Simulation summary

CHGNet 0.3.0 (machine-learned potential) predicts that orthorhombic Ta₂O₅ (Cmmm, no. 65) (+1% uniaxial strain along [010]) has an energy relative to the unstrained cell of 0.827 meV/atom and a uniaxial stress, positive in tension of 2.076 GPa.
PW91 gives orthorhombic ordered PtGe₀.₅Si₀.₅ (Pmn2₁, no. 31) (+1% biaxial strain in the (010) plane) (remark: doubtful: it includes the strain energy of another functional's geometry) an energy relative to the unstrained cell of -3.497 meV/atom.
r2SCAN gives Si5GeN8 (Cc) (-2.4% uniaxial strain along [100], other dimensions held) (remark: doubtful) an energy relative to the unstrained cell of 8.323 meV/atom.
PET-OMAD-S (machine-learned potential) predicts that CaF2-type NiSi₂ (-1.6% biaxial strain in the (110) plane) has an energy relative to the unstrained cell of 4.847 meV/atom and a mean in-plane stress, positive in tension of -3.679 GPa.